Simulation summary

MACE-MPA-0+D3(BJ) (machine-learned potential) predicts that POFCl2 (P21/c) (at 6 GPa) has a lowest optical phonon at the zone centre (negative if imaginary) of 72.92 cm⁻¹.
PBEsol gives monoclinic Cd₂Cs₂SPo₂ (No. 12) (uniaxial strain ∥ [001]: +2%) a lowest optical phonon at the zone centre (negative if imaginary) of 29.67 cm⁻¹.
PBEsol gives cubic CdPd₇ (No. 225) (uniaxial strain ∥ [110]: +2.4%) a lowest optical phonon at the zone centre (negative if imaginary) of 85.16 cm⁻¹.
r²SCAN gives NaAlAsH (P63mc) a lowest optical phonon at the zone centre (negative if imaginary) of 60.06 cm⁻¹.